Simulation summary

- BaPbZr2O6 [Pmm2]: MACE-MPA-0 (machine-learned potential) volume 15.3 Å3/atom
- WTiO4 [Cmmm]: DFT (PBEsol) lattice constant a 6.628 Å, lattice parameter b 6.858 Å, cell length c 2.837 Å, D_calc 7.616 g/cc, mean NN distance 1.971 Å, minimum first-shell distance around Ti 1.962 Å